- fcc Cu: DFT-PBEsol (remark: doubtful: the k-mesh, or the interpolation on it, may be too coarse) DOS near E_F (about ±0.4 eV) 0.295 states/eV per atom
- TaNbW2Se8 (Pmm2, #25): rSCAN DOS near E_F (about ±0.4 eV) 0.358 states/eV per atom